Crystal & System & Theory & Remark & Transition-state energy (relative to the free gas and the empty glass) [eV] & Activation barrier (from the molecule's lowest state beside the bond) [eV] \\
\hline
a-Si$_{2}$N$_{2}$O & reaction Si-O + H2O → Si-OH + H-O of one molecule with one Si-O bond, single site chosen for a low-energy transition state: bond length 1.63 Å, Si under attack with 3 O and 1 N neighbors, departing O with 2 Si neighbors and a bond angle of 122° & r2SCAN+rVV10 & barely checked against measurements; a learned potential made the glass; probably about 0.2 eV too low, to judge by coupled cluster on molecules; the attacked bond doesn't fully break & 0.03 & 0.72 \\
organosilicate glass (SiCOH) with two methyl groups to three Si (modelled as Si27C18O45H54) & reaction Si-O + HF → Si-F + H-O of one molecule with one Si-O bond, mean over 3 typical bonds & r2SCAN on r2SCAN+rVV10 geometries & barely checked against measurements; the glass is a bond-switching model; probably about 0.2 eV too low, to judge by coupled cluster on molecules & 1.03 & 1.13 \\